Within rev-vdW-DF2, Sb replacing Se (next to 3 Mo) in trigonal MoS2Se2W (space group P3m1) (on 1 of 8 sublattice sites) is found to have a substitution energy of 1.9 eV.

Within r2SCAN+rVV10+SOC, Al replacing Sn (site 3 of 3) in orthorhombic Pb5S4Se4Sn3 (space group Pmm2) (on 1 of 6 sublattice sites) (remark: doubtful: it includes the strain energy of another functional's geometry) is found to have a substitution energy of 0.0 eV.

La substituting for Y in YPtSn (space group P31m) (1 in 9) was studied in r2SCAN+SOC (remark: doubtful: it includes the strain energy of another functional's geometry), where its substitution energy equals 0.2 eV.

Within r²SCAN, Si replacing As in Th3P4-type As4Pa3 (on 1 of 16 sublattice sites) is found to have a substitution energy of 1.3 eV.